Calculated properties

Ta5Cr (C2/m), (100) surface, 9.7 Å film by MACE-MPA-0 (machine-learned potential) => surface energy γ 2.5 J m⁻²
Ni3Al8 (C2/m) by HSE => average DOS within approximately ±0.4 eV of the Fermi level 0.394 states/eV per atom